Simulation summary

## Hf2Zr2Se7Te [Cm], +2% uniaxial strain along [001], other dimensions held
HSE06+D3(BJ) results
calculated band gap: 0.42 eV

## NbBAsO [P4/nmm]
PBEsol+SOC results
calculated band gap: 0.00 eV